DFT results

## CuIrPt4 (I422), on the lattice of IrCuAl4
DFT-LDA results
DOS near E_F (about ±0.2 eV): 1.175 states/eV per atom

## ordered HgS0.5Se0.25Te0.25 (C2/m)
r2SCAN+SOC results
DOS near E_F (about ±0.2 eV): 0.411 states/eV per atom

## Al2TiV (I4/mmm)
r2SCAN meta-GGA results
DOS near E_F (about ±0.2 eV): 0.605 states/eV per atom
Fermi velocity averaged over the Fermi surface: 3.771 10⁵ m/s
ħω_p (directional average): 4.401 eV
intraband plasma energy for polarisation parallel to the basal plane: 4.383 eV
free-carrier plasma energy in the c direction: 4.435 eV
product of resistivity and electron mean free path, averaged over directions: 11.95 10⁻¹⁶ Ω m²

## TiSe (titanium monoselenide) (P-6m2)
PBEsol+SOC results
DOS near E_F (about ±0.2 eV): 0.215 states/eV per atom
Fermi velocity averaged over the Fermi surface: 2.251 10⁵ m/s